DFT results

When the third transition state in the aqueous cleavage of the Al-As bond of Al(OH)2(H2O)-AsH2 (a cluster model of AlAs) by HF (3 further explicit waters, etchant at 1 mol/L, a path on which the metal first binds the new group; at this point: Al-As breaks) is calculated with ωB97M-V/SMD//B3LYP-D4, the Wiberg bond index of the Al–As bond to the leaving group is 0.38, the IAO charge on the central Al atom is 1.46 e and the intrinsic atomic orbital (IAO) charge of the departing arsenic is 0.25 e.